Calculated properties

NaLi3ZnTeO6 (C2) was studied in r²SCAN, where its conduction-band density-of-states effective mass equals 0.51 m_e, its 300 K effective density of conduction-band states N_C equals 9.2e+18 cm^-3, its energy offset of the second conduction band from the first equals 3.50 eV, its m_h* equals 6.0 m_e, its hole density-of-states effective mass equals 12 m_e and its valence band effective density of states N_v at 300 K equals 1e+21 cm^-3.
Within r²SCAN, trigonal O6 Po1 Pu2 (P-3m1, no. 164) is found to have a conduction-band density-of-states effective mass of 26 m_e, a 300 K effective density of conduction-band states N_C of 3.2e+21 cm^-3, an E(next same-spin CB) − E(lowest CB) of 0.00 eV, a m_h* of 7.8 m_e, a hole density-of-states effective mass of 6.8 m_e and a valence band effective density of states N_v at 300 K of 4.5e+20 cm^-3.
triclinic C10H9N3O2 (P-1, no. 2) was studied in r²SCAN+rVV10, where its conduction-band density-of-states effective mass equals 5.4 m_e, its 300 K effective density of conduction-band states N_C equals 3.1e+20 cm^-3, its energy offset of the second conduction band from the first equals 0.04 eV, its m_h* equals 4.4 m_e, its hole density-of-states effective mass equals 5.6 m_e and its valence band effective density of states N_v at 300 K equals 3.3e+20 cm^-3.
Within r²SCAN, tetragonal O2 Zr1 (P4/n, no. 85) is found to have a conduction-band density-of-states effective mass of 1.7 m_e, a 300 K effective density of conduction-band states N_C of 5.3e+19 cm^-3, an energy offset of the second conduction band from the first of 0.02 eV, a m_h* of 2.4 m_e, a hole density-of-states effective mass of 5.5 m_e and a valence band effective density of states N_v at 300 K of 3.3e+20 cm^-3.